Crystal; Symmetry; Case; Functional; Remark; Result
the aqueous cleavage of the Si-O bond of Si(OSiH3)3-OH (a cluster model of SiO2) by H2F3⁻; -; 3 further explicit waters, etchant at 1 mol/L, associative path; r2SCAN-D4/SMD//B3LYP-D4; this method missed its lab check; "Gibbs energy barrier at 25 °C (largest rise from the reactants or any minimum reached first) 47.7 kJ/mol; log10 of the Eyring rate per bond in s⁻¹ (25 °C, 1 mol/L of etchant) 4.4"
gas-phase reaction SiH2I2 → SiI2 + H2; -; -; ωB97M(2)//PBE0-D3(BJ); the same calculation in ωB97M-V missed its lab check; activation enthalpy at 298 K (one step) 271.4 kJ/mol
gas-phase reaction SnH3(NEt2) → SnH4 + EtN=CHMe; -; -; transition-state theory on ωB97M(2)//PBE0-D3(BJ); not checked against measurements; "log10 of the high-pressure rate constant in s⁻¹ (200 °C) -15.1; log10 of the high-pressure rate constant in s⁻¹ (300 °C) -10.1; log10 of the high-pressure rate constant in s⁻¹ (400 °C) -6.6"
beta-gallium oxide; -; interstitial magnesium (Mg_{i}) diffusion, path: the lowest for long-range travel along one line, charge +2; r²SCAN; "a rival form or path lies close; not checked against measurements"; "migration barrier at a hydrostatic volume change of -1.5% 0.547 eV; migration barrier at a hydrostatic volume change of +1.5% 0.627 eV; migration barrier at -2% biaxial strain in the (001) plane 0.626 eV; migration barrier at +2% biaxial strain in the (001) plane 0.588 eV; migration barrier at -1% strain under uniaxial stress along [100] 0.597 eV; migration barrier at +1% strain under uniaxial stress along [100] 0.586 eV"
the aqueous cleavage of the Si-O bond of Si(CH3)2-O in the ring Si(CH3)2O(SiH2O)2 (a cluster model of a low-k organosilicate) by F⁻; -; 3 further explicit waters, etchant at 1 mol/L, associative path; r2SCAN-D4/SMD//B3LYP-D4; this method missed its lab check; "Gibbs energy of the reactant complex relative to the separated reactants (25 °C) 35.3 kJ/mol; Gibbs energy of the first transition state relative to the separated reactants (Si-F forms, 25 °C) 59.6 kJ/mol; Gibbs energy of the intermediate relative to the separated reactants (adduct, 25 °C) 53.8 kJ/mol; Gibbs energy of the second transition state relative to the separated reactants (Si-O breaks, 25 °C) 62.9 kJ/mol; Gibbs energy of the product complex relative to the separated reactants (25 °C) 25.5 kJ/mol"
gas-phase reaction Al(CH3)3 + Si(OH)2(OSiH3)2 → Al(OSi(OH)(OSiH3)2)(CH3)2 + CH4; -; "second reactant: a molecular model of a geminal silanol; surface modeled: silica"; PBE0-D3(BJ)//ωB97X-D3(BJ); not checked against measurements; activation enthalpy at 298 K (from separated reactants, singlet path) -38.3 kJ/mol
(111)-oriented polar orthorhombic HfO2 (space group Pca2_1) between short-circuited (0001)-oriented ruthenium electrodes; -; 6 cation planes thick, hcp Ru strained to fit the film, abrupt single-domain model, polarization counted from cubic fluorite, polarized from bottom to top, with one O vacancy in the outermost layer at the top interface, one per 45 Å², neutral cell, planes counted from the interface that the polarization points away from; r2SCAN+rVV10; not checked against measurements; "out-of-plane polar cation-anion offset in cation plane 1 0.16 Å; out-of-plane polar cation-anion offset in cation plane 2 0.19 Å; out-of-plane polar cation-anion offset in cation plane 3 0.18 Å; out-of-plane polar cation-anion offset in cation plane 4 0.18 Å; out-of-plane polar cation-anion offset in cation plane 5 0.18 Å; out-of-plane polar cation-anion offset in cation plane 6 0.33 Å"
wurtzite zinc oxide; -; (v_{Zn} + In_{Zn}) complex, charge -1, atom: In with 4 O at 1.99 to 2.20 Å, part of the defect; HSE06 ΔSCF on r2SCAN geometries; such values missed their lab check, which had only other elements; core-level In 3d binding-energy shift (relative to In on Zn's site at charge +1) -1.10 eV
amorphous oxide with a metal composition of In:Ga:Zn = 5:1:6; -; "O atom (bonded to 2 In and 2 Zn; to 2 In and 1 Zn without the defect; 3.09 Å from the defect) at an O vacancy (charge 0; the missing O was bonded to 2 In, 1 Ga and 1 Zn; nearest metals Ga at 1.6 Å, In at 1.8 Å, Zn at 2.3 Å, In at 2.7 Å and In at 3.5 Å)"; r²SCAN; "not checked against measurements; a learned potential made the glass; with the core hole its sign may differ"; "initial-state O 1s binding-energy shift (relative to its element's mean in the defect-free film) -0.43 eV; initial-state O 1s binding-energy shift (relative to the same atom without the defect) 0.23 eV"
cubic yttrium oxide; Ia-3; P_{Y}, 24d site, 6-fold O coordination, mean distance 2.28 Å; HSE; -; "distance from the P atom to its nearest neighbour, O (charge +2) 1.56 Å; displacement of the P atom from the lattice site (charge +2) 0.43 Å; distance from the P atom to its nearest neighbour, O (charge 0) 1.66 Å; displacement of the P atom from the lattice site (charge 0) 0.47 Å"
one Ru atom on free-standing monolayer 1H-MoS2 with O in place of one S of the upper face; -; where it lands from above, in a periodic sheet of 81 atoms; r2SCAN+rVV10; -; "highest filled level relative to the vacuum (on the atom's side) -5.15 eV; lowest empty level relative to the vacuum (on the atom's side) -4.44 eV"
electron-induced dipolar dissociation of gaseous SO2H2 into H⁻ and rearranged HSO2⁺; -; -; B2GP-PLYP-D3(BJ)//ωB97X-D3(BJ); not checked against measurements; thermochemical threshold energy at 0 K 10.29 eV